Computed values

Experiment gives Se2Si (phase not stated) at ambient pressure a band gap of 2.4 eV.
Task: estimate the DSH result for Se₂Si (Ibam) (at 2 GPa).
Answer: calculated band gap 2.85 eV

Task: estimate the HSE06 result for BaO₆Ru₂Sr (Imm2).
Answer: calculated band gap 0.00 eV

Task: estimate the HSE06 result for BiHgNaSr (F4̄3m).
Answer: calculated band gap 0.62 eV

Task: estimate the LDA+SOC result for Ag₂B (P6₃/mmc).
Answer: calculated band gap 0.00 eV

Q: What does LDA give for CNTiV (R3m) (on the lattice of VHfCN)?
A: The calculated band gap is 0.00 eV.

Task: estimate the PBEsol+DMFT result for IrMnNiTa (Pmmm) (on the lattice of VMnIrNi).
Answer: calculated band gap 0.00 eV

Q: What does HSE06 give for MnS₂Se₂V₂ (C2/m) (spins up-up-down)?
A: The calculated band gap is 0.00 eV.

Task: estimate the HSE06 result for HgS₂TeZn₂ (I4̄m2) (at 6 GPa).
Answer: calculated band gap 1.54 eV

Task: estimate the PBEsol result for CoIrRhV (Pmmm).
Answer: calculated band gap 0.00 eV

Task: estimate the HSE06+D3(BJ) result for Br₃I₃Ti₂ (Amm2) (remark: doubtful).
Answer: calculated band gap 1.13 eV

Q: What does GW (G0W0@r2SCAN) give for Ag₂CdGeSe₃Te (Cm)?
A: The calculated band gap is 0.59 eV.

Task: estimate the HSE06 result for Ag₂CdGeO₃Se (Cm).
Answer: calculated band gap 0.83 eV

Task: estimate the PBEsol result for ScInAl2N4 (P3m1) (-3% uniaxial strain along [0001]).
Answer: calculated band gap 1.84 eV

Task: estimate the MN15 result for InAl2B2As5 (P1) (Cm order with 37% unlike pairs).
Answer: calculated band gap 2.32 eV

Task: estimate the r2SCANh result for CdCs₂Se₃SnTe (Cm).
Answer: calculated band gap 2.59 eV

Q: What does PBEsol give for Co₃Ni₇ (Amm2) (+2% uniaxial strain along [100], other dimensions held)?
A: The calculated band gap is 0.00 eV.